First-principles data

| formula | space group | case | functional | remark | result |
|---|---|---|---|---|---|
| Ir3AgCu4 | Cm | +1% biaxial strain in the (001) plane, other dimensions held | GAM | - | DOS within ~0.2 eV of E$_F$ 1.108 states/eV per atom |
| CuNiO2 | I4122 | +3% biaxial strain in the (100) plane, other dimensions held | r²SCAN | - | DOS within ~0.2 eV of E$_F$ 0.670 states/eV per atom; average in-plane stress (tensile positive) 12.33 GPa |
| PtEuGe$_3$ | I4mm, #107 | cell parameters taken from EuCoGe$_3$ | PBEsol | doubtful: the average over energy may be far from the value at the Fermi level itself, and can even change the other way | DOS within ~0.2 eV of E$_F$ 0.598 states/eV per atom; DOS spin polarization near E$_F$ 52.72 % |
| ordered V$_2$In$_{0.5}$Al$_{0.5}$C | P$\bar{6}$m2, #187 | 9 GPa | PBEsol | - | DOS within ~0.2 eV of E$_F$ 0.571 states/eV per atom |